First-principles data

According to LAK on r2SCAN geometries, an O atom (bonded to 1 In, 1 Ga and 2 Zn; 3.50 Å from the defect) at an O vacancy with one H 4.0 Å away (charge -1; as H on metal; the missing O was bonded to 1 In, 1 Ga and 1 Zn; the metals nearest to the vacant site are Ga at 1.4 Å, In at 1.7 Å, Zn at 2.2 Å, Zn at 3.3 Å and In at 3.5 Å) in amorphous InGaZnO$_{4}$ (a-InGaZnO$_{4}$) (remark: such values missed their lab check; a learned potential made the glass; metals trap two of the electrons, and in HSE06 such forms are almost never as stable as charge +1) has a C_Q (e²qQ/h) of ¹⁷O of 2.32 MHz.
According to HSE06 on r2SCAN geometries, an O atom (bonded to 2 In and 1 Zn at 1.89 to 2.12 Å) in amorphous In-Zn oxide (In:Zn = 1:1) (defect-free, quenched sample 6) (remark: such values missed their lab check; a learned potential made the glass) has a C_Q (e²qQ/h) of ¹⁷O of 4.19 MHz.
According to DFT-r2SCAN, an O atom (bonded to 1 In and 2 Ga at 1.97 to 2.10 Å) in amorphous oxide of In and Ga in the atomic ratio 1:5 (melt-quench model no. 4, without defects) (remark: such values missed their lab check; a learned potential made the glass) has a C_Q (e²qQ/h) of ¹⁷O of 5.01 MHz and a η (EFG) of 0.23.
At the DFT-r2SCAN level, an O atom (bonded to 3 In and 1 Zn; to 2 In and 1 Zn without the defect; 3.06 Å from the defect) at an O vacancy with one H 4.0 Å away (charge -1; as H on metal; the missing O was bonded to 4 In; the metals nearest to the vacant site are In at 1.7 Å, In at 1.9 Å, In at 2.0 Å, Zn at 3.7 Å and Ga at 3.8 Å) in amorphous In-Ga-Zn oxide (In:Ga:Zn = 4:1:1) (remark: such values missed their lab check; a learned potential made the glass; metals trap two of the electrons, and in HSE06 such forms are almost never as stable as charge +1) shows a C_Q (e²qQ/h) of ¹⁷O of 3.30 MHz and a η (EFG) of 0.68.
According to DFT-r2SCAN, an O atom (bonded to 2 In and 2 Ga; to 2 In and 1 Ga without the defect; 3.87 Å from the defect) at an O vacancy (charge +2; the missing O was bonded to 3 In and 1 Ga; nearest metals In at 2.1 Å, In at 2.2 Å, In at 2.6 Å, Ga at 2.6 Å and In at 3.6 Å) in amorphous oxide of In and Ga in the atomic ratio 3:1 (remark: such values missed their lab check; a learned potential made the glass) has a C_Q (e²qQ/h) of ¹⁷O of 2.64 MHz and a η (EFG) of 0.57.
At the LAK on r2SCAN geometries level, an O atom (bonded to 2 In and 1 Ga; 3.34 Å from the defect) at an O vacancy holding one H (charge -1; as H on metal; the missing O was bonded to 1 In and 2 Zn; nearest metals Zn at 1.8 Å, In at 1.9 Å, Zn at 1.9 Å, In at 3.1 Å and Ga at 3.5 Å) in amorphous multicomponent oxide with In, Ga and Zn cations in a mole ratio of 3:1:2 (remark: such values missed their lab check; a learned potential made the glass; it may ionize in a larger cell; metals trap two of the electrons, and in HSE06 such forms are almost never as stable as charge +1) shows a C_Q (e²qQ/h) of ¹⁷O of 4.24 MHz.
According to LAK on r2SCAN geometries, an O atom (bonded to 2 In and 1 Ga; to 3 In and 1 Ga without the defect; 2.79 Å from the defect) at an O vacancy (charge +2; the missing O was bonded to 2 In and 1 Ga; nearest metals In at 2.1 Å, Ga at 2.2 Å, In at 2.5 Å, In at 2.9 Å and In at 3.1 Å) in amorphous oxide of In and Ga in the atomic ratio 1:2 (remark: such values missed their lab check; a learned potential made the glass; includes a lasting rearrangement of the glass) has a C_Q (e²qQ/h) of ¹⁷O of 3.55 MHz.
At the DFT-r2SCAN level, an O atom (bonded to 2 In, 1 Ga and 1 Zn; 3.98 Å from the defect) at interstitial H (charge -1; as a hydroxyl; nearest metals Zn at 2.2 Å, In at 2.4 Å, In at 2.6 Å, Zn at 2.7 Å and Zn at 2.8 Å) in amorphous multicomponent oxide with In, Ga and Zn cations in a mole ratio of 2:1:3 (remark: such values missed their lab check; a learned potential made the glass; it may ionize in a larger cell; metals trap two of the electrons, and in HSE06 such forms are almost never as stable as charge +1) shows a C_Q (e²qQ/h) of ¹⁷O of 3.30 MHz and a η (EFG) of 0.33.
According to DFT-r2SCAN, an O atom (bonded to 2 In and 2 Zn; 2.84 Å from the defect) at an O vacancy (charge +2; the missing O was bonded to 4 In and 1 Zn; nearest metals In at 2.3 Å, In at 2.3 Å, Zn at 2.4 Å, In at 2.4 Å and In at 2.5 Å) in amorphous In-Zn oxide (In:Zn = 2:1) (remark: such values missed their lab check; a learned potential made the glass) has a C_Q (e²qQ/h) of ¹⁷O of 1.85 MHz and a η (EFG) of 0.65.
According to HSE06 on r2SCAN geometries, an O atom (bonded to 1 Ga and 3 Zn at 1.89 to 2.09 Å) (the highest in coupling of 3 such) in amorphous oxide of Ga and Zn in the atomic ratio 1:2 (melt-quench model no. 5, without defects) (remark: such values missed their lab check; a learned potential made the glass) has a C_Q (e²qQ/h) of ¹⁷O of 3.28 MHz.
At the HSE06 on r2SCAN geometries level, an O atom (bonded to 2 Ga and 1 Zn; 2.89 Å from the defect) at interstitial H (charge -1; as a hydroxyl; nearest metals Ga at 2.5 Å, In at 2.7 Å, In at 2.9 Å, In at 2.9 Å and In at 3.0 Å) in amorphous multicomponent oxide with In, Ga and Zn cations in a mole ratio of 3:2:1 (remark: such values missed their lab check; a learned potential made the glass; it may ionize in a larger cell; metals trap two of the electrons, and in HSE06 such forms are almost never as stable as charge +1; includes a lasting rearrangement of the glass) shows a C_Q (e²qQ/h) of ¹⁷O of 5.82 MHz.
According to HSE06 on r2SCAN geometries, an O atom (bonded to 3 Ga; 2.79 Å from the defect) (the higher in coupling of 2 such) at an O vacancy holding one H (charge +1; as H on metal; the missing O was bonded to 3 Ga; nearest metals Ga at 1.9 Å, Ga at 2.2 Å, Ga at 2.2 Å, Ga at 3.2 Å and Ga at 3.4 Å) in amorphous Ga$_{2}$O$_{3}$ (a-Ga$_{2}$O$_{3}$) (remark: such values missed their lab check; a learned potential made the glass) has a C_Q (e²qQ/h) of ¹⁷O of 6.64 MHz.